First-principles data

orthorhombic Mn$_3$Si [Pmmn, no. 59], (001) face, 4.2 Å film by HSE06 (remark: doubtful: the cells may differ in a second way, such as a distortion that only some of them made, so their differences needn't come from the stated change) => work function φ 4.4 eV
tetragonal Co$_2$YSi$_2$ [I4/mmm, no. 139], (100) face, 9.6 Å film by PBEsol => work function φ 4.3 eV
Co3Zn [R-3m], (11-20) surface, 7.5 Å film by r²SCAN => work function φ 4.4 eV
tetragonal Au$_2$Zr [I4/mmm, no. 139], (100) face, 3.5 Å film by PBEsol => work function φ 4.7 eV
tetragonal NiRhMo$_2$ [I4/mmm, no. 139], (100) face, 3.7 Å film by rMS-RPBEl => work function φ 4.2 eV
hexagonal AlNiSc [P-62m, no. 189], (10-10) face, 5.9 Å film by r²SCAN => work function φ 3.3 eV
tetragonal Ni$_2$Ru$_2$Mo [I4mm, no. 107], (110) face, 7.4 Å film by HSE06 => work function φ 4.7 eV
LaAg3Sb2 [P-3m1], (10-10) surface, 12.0 Å film by mBEEF (remark: doubtful) => work function φ 4.3 eV
Sc2MoSi2 [P4/mbm], (100) surface, 6.7 Å film by LDA => work function φ 3.9 eV
tetragonal WHfO$_4$ [P4/nmm, no. 129], (100) face, 7.1 Å film by vdW-DF-cx (remark: doubtful: the cells may differ in a second way, such as a distortion that only some of them made, so their differences needn't come from the stated change) => work function φ 3.5 eV
RhO2 [Pa-3], (111) surface, 8.3 Å film by PBEsol => work function φ 6.4 eV
BaPb3, (0001) film, about 14 Å thick, with Sn for the outermost Pb by PBEsol => work function φ 3.3 eV